Calculated properties

1. B8O [Cm], (001) surface: r²SCAN (remark: may be polar) surface energy 2.64 J/m²
2. cubic Cd₃BeSe₄ [P4̄3m, No. 215]: r2SCAN, of the electrons alone, at long wavelengths birefringence 0.000, refractive index 2.514
3. monoclinic Ca₃RhC₄ [C2/m, No. 12]: r²SCAN ratio of the second-greatest to the greatest of the three principal plasma energies 0.98, share of sunlight that a flat surface absorbs 69 %, transmittance of daylight through a film 10 nm thick 53 %, plasmonic quality −ε1/ε2 at 633 nm 0.00, reflectance at 633 nm 26 %, contrast of the reflectance between polarisations at 633 nm 10 points
4. trigonal MnPtTeO₆ [P3̄1c, No. 163], gap: HSE06, wavelength: 589, thickness: 200: r2SCAN+U with independent particles and HSE06's gap, where absorption reaches 1 per μm (remark: by direct transitions alone, 0.05 eV above the indirect gap) photon energy at which absorption reaches 1 per μm 3.53 eV